First-principles data

Within r2SCAN meta-GGA, TiAl3 in I4/mmm (D022 structure, in shear on (001) along [110], other stresses relaxed) (remark: past the first instability in r2SCAN) is found to have a shortest Ti-Al distance (among the unstrained crystal's neighbours, at the highest stress) of 2.7 Å, a longest Ti-Al distance (among the unstrained crystal's neighbours, at the highest stress) of 3.20 Å, a shortest Al-Al distance (among the unstrained crystal's neighbours, at the highest stress) of 2.65 Å and a longest Al-Al distance (among the unstrained crystal's neighbours, at the highest stress) of 3.18 Å.